{"formula": "Ga5P2As2Sb", "sg": "C2", "case": "(100) surface, 13.4 Å film", "xc": "DFT (r2SCAN)", "electron affinity [eV]": 3.60}
{"formula": "PdBaGe3", "case": "(100) film, ~9 Å thick, outermost Pd replaced by Rh", "xc": "DFT (r2SCAN)", "density of states within about 0.2 eV of the Fermi level [states/eV per atom]": 0.590}
{"formula": "Ni2CoMn", "sg": "No. 139", "xc": "DFT (LDA)", "magnetic moment [μB/atom]": 1.12}
{"formula": "CaInGaF6", "sg": "P312", "case": "neutral Li interstitial, 27-atom cell, from the pure elements", "xc": "PET-OMat-S (machine-learned potential)", "formation energy [eV]": -0.94}
{"formula": "W2MoAl", "sg": "P42/mmc", "case": "In substituting for Al, 1 in 8", "xc": "DFT (r2SCAN)", "substitution energy [eV]": 1.84}
{"formula": "Sc2IrBiO8", "sg": "Cmmm", "case": "neutral O vacancy (next to 1 Bi, 1 Ir and 1 Sc), 24-atom cell, from the pure elements", "xc": "r2SCAN+rVV10", "remark": "not the ground state", "formation energy [eV]": 2.98}
{"formula": "Pt7CaSb2P2", "sg": "No. 139", "xc": "DFT (r2SCAN)", "lattice constant a [Å]": 3.929, "lattice constant c [Å]": 29.37}
{"formula": "HfCrP", "sg": "P-62m", "xc": "DFT (PBEsol)", "density of states within about 0.4 eV of the Fermi level [states/eV per atom]": 0.632}